hexagonal ZrB2 (P6/mmm, no. 191), structure type AlB2, shear plane (10-10), shear direction [-12-10], other σij = 0 / DFT-r2SCAN / d(B–B) (most elongated B–B bond, shear strain γ = 0%) 1.829 Å / d(B–B) (most elongated B–B bond, shear strain γ = 1.4%) 1.843 Å / d(B–B) (most elongated B–B bond, shear strain γ = 3.5%) 1.865 Å / d(B–B) (most elongated B–B bond, shear strain γ = 7%) 1.906 Å / d(B–B) (most elongated B–B bond, shear strain γ = 10.5%) 1.954 Å / d(B–B) (most elongated B–B bond, shear strain γ = 14%) 2.018 Å